Task: estimate the HSE12s result for Cu substituting for Pt in A15 V3Pt (space group Pm-3n) (1 in 8).
Answer: N(E) within ~0.4 eV of EF 0.759 states/eV per atom

Q: What does PET-OMat-S (machine-learned potential) give for Bi substituting for Se (site 2 of 2) in orthorhombic MoSeTe (space group #44) (1 in 8) (remark: doubtful: it includes the strain energy of another functional's geometry)?
A: The substitutional energy is 1.68 eV.

Task: estimate the mBEEF result for monoclinic Sn₂CaK₂S₄ (space group #12).
Answer: calculated widest band gap in the vicinity of the Fermi level 1.474 eV and calculated energy separation between the highest filled and lowest empty states 1.474 eV

Q: What does hybrid DFT (HSE06) give for neutral antisite Ru on the Zr sublattice in hexagonal Ga₃RuZr₂ (space group #194) (36-atom cell)?
A: The N(E) within ~0.4 eV of EF is 0.381 states/eV per atom.

Q: What does r2SCAN+rVV10 give for orthorhombic MoNbV₂Te₈ (space group #25) (remark: doubtful)?
A: The V/N is 26.2 A^3/atom.

Q: What does LAK give for Rb3TaS2Se2 (space group Fmm2)?
A: The calculated electronic band gap is 2.80 eV.

Task: estimate the MS1 result for Au substituting for Ta in Ba2LaTaO6 (space group R-3) (1 in 4).
Answer: calculated widest band gap in the vicinity of the Fermi level 2.506 eV and calculated energy separation between the highest filled and lowest empty states 2.506 eV

Task: estimate the MACE-MPA-0 (machine-learned potential) result for Ta substituting for Sc in Sc2BiSe (space group R-3m) (1 in 14).
Answer: substitutional energy 3.01 eV

Task: estimate the hybrid DFT (HSE06) result for Ni substituting for Zn (next to 4 Al, 4 Hf and 4 Zn) in orthorhombic Al₃Zn₃Hf₂ (space group #47) (1 in 12).
Answer: substitutional energy 0.09 eV

Q: What does DFT (r2SCAN) give for neutral antisite Ti on the K sublattice (site 1 of 2) in trigonal Ta₂TiK₃O₉ (space group #164) (30-atom cell)?
A: The N(E) within ~0.4 eV of EF is 0.222 states/eV per atom.

Task: estimate the BEEF-vdW result for rhombohedral MnCsCl₃ (space group #160).
Answer: max. atomic spin moment ms 4.475 μ_B

Task: estimate the rVV10 result for a two-dimensional (2D) nanosheet of monoclinic WNbS₃Se (space group #11) (2 layers).
Answer: N(E) within ~0.2 eV of EF 0.476 states/eV per atom